Calculated properties

formula  case  theory  remark  result
clean W(110)  inhibitor layer of butyl(dimethylamino)dimethylsilane (bound by SiMe2(nBu)(NMe2) → SiC8H20N* + ½ H2), 1.48 nm² periodic slab model  r²SCAN+rVV10  this method missed its lab check on layers' densities and losses  differential reaction energy per molecule between coverages of 0 and 0.7 nm⁻² -1.93 eV; differential reaction energy per molecule between coverages of 0.7 and 1.3 nm⁻² -1.69 eV; differential reaction energy per molecule between coverages of 1.3 and 2 nm⁻² -0.81 eV; differential reaction energy per molecule between coverages of 2 and 2.7 nm⁻² -0.13 eV
clean monoclinic HfO₂(001)  ordered monolayer of the amine C4H11N (R-NH2 → RNH2*, R = butyl)  rev-vdW-DF2  not checked against measurements; a small difference, which magnifies errors; at one density or more, includes a rearrangement of the surface  reaction energy ΔEr per molecule inserted into the monolayer (from 2.53 to 3.79 molecules/nm², negative if downhill) -1.3 eV
amorphous Al2O3 with 7.2 OH per nm²  inhibitor layer of hexafluoroacetylacetone (enol) (bound by Hhfac + OH* → C5HO2F6* + H2O), 1.11 nm² cell  ωB97M-V//r²SCAN+rVV10  r2SCAN+rVV10 missed its lab check on layers' densities and losses; one patch of a glass that a learned potential made; the slab has a lower form  differential reaction energy per molecule between coverages of 0 and 0.9 nm⁻² -0.99 eV; differential reaction energy per molecule between coverages of 0.9 and 1.8 nm⁻² -1.00 eV; differential reaction energy per molecule between coverages of 1.8 and 2.7 nm⁻² 0.03 eV; differential reaction energy per molecule between coverages of 2.7 and 3.6 nm⁻² 1.06 eV